crystal; case; theory; effective coordination number of Hf; average bond distance of Hf to its bonded neighbors [Å]; effective coordination number of Zr; average bond distance of Zr to its bonded neighbors [Å]; effective coordination number of O; average bond distance of O to its bonded neighbors [Å]
polar orthorhombic (Pca21) Hf0.5Zr0.5O2 with N on 3.12% of the anion sites and compensating vacancies on 1.56% of the O sites; clamped to the polar phase's (001) plane at -2% biaxial strain, in its own lowest orientation, one quasi-random Hf16Zr16O61N2 cell; r²SCAN+rVV10; 6.7; 2.131; 6.6; 2.141; 3.4; 2.135